compound & case & functional & remark & result \\
\hline
(101) surface of α-cristobalite SiO2 with a single-silanol density of 4.9 nm⁻² & N atom (in a molecule with no bond to the surface; bonded to 3 C; accepting an H bond from O) of intact adsorbed NEt3, 0.61 nm⁻² coverage & r²SCAN ΔSCF on r²SCAN+rVV10 geometries & its lab check passed, but had no case like this & core-level N 1s binding energy (from the vacuum level of the adsorbate-free surface, calibrated to one measured line) 405.17 eV \\
amorphous InGaZnO4 (cooled at 3 K/ps) & Zn atom (bonded to 4 O; 2.73 Å from the defect) at an O vacancy holding one H (charge -1; as H on metal; the missing O was bonded to 2 In and 1 Zn; nearest metals In at 1.8 Å, In at 1.8 Å, Zn at 2.0 Å, Ga at 3.0 Å and Ga at 3.4 Å) & r²SCAN & not checked against measurements; a learned potential made the glass; metals trap two of the electrons, and in HSE06 such forms are almost never as stable as charge +1; without the cell's charged background, about 0.2 eV higher per unit of positive charge; with the core hole its sign may differ & initial-state Zn 1s binding-energy shift (relative to its element's mean in the defect-free film) 0.05 eV; initial-state Zn 1s binding-energy shift (relative to the same atom without the defect) -0.31 eV \\
TiO2 (rutile) & (100) film strained 25% of the way to the lattice of RuO2, space group Pnnm & HSE06 on r²SCAN+rVV10 geometries & not checked against measurements; its symmetry isn't settled & theoretical band gap 3.38 eV \\
ionizing electron–molecule collision e + Sc(OH) → OH + Sc⁺ + 2e in the gas phase & - & CCSD(T)//ωB97X-D3(BJ) & not checked against measurements & thermochemical threshold energy at 0 K 11.67 eV \\